DFT results

Crystal & Symmetry & System & Theory & Remark & Result \\
\hline
MgCdZnO$_3$ & P3m1 & - & DFT (PBE) & - & formation energy -1.62 eV per atom \\
YSc3InN5 & I4mm & - & r2SCAN meta-GGA & - & hole effective mass m$_h$* harmonically averaged over directions 0.386 m_e; Hill-averaged shear modulus G$_H$ 136.3 GPa; Young's modulus (Voigt–Reuss–Hill average) 331.0 GPa; elastic stiffness constant C$_{11}$ 384.3 GPa; elastic stiffness constant C$_{12}$ 75.96 GPa \\
SnSiGe2 & P-4m2 & neutral Si-on-Ge antisite, 32-atom cell, from the pure elements & DFT (PBE) & - & energy of formation 0.12 eV \\
Ag$_2$GaAlS$_4$ & I$\bar{4}$ & neutral Ag$_{\mathrm{S}}$, 32 atoms per supercell, pure elements as reference & r2SCAN+D4 & doubtful: it includes the strain energy of another functional's geometry & energy of formation 4.06 eV \\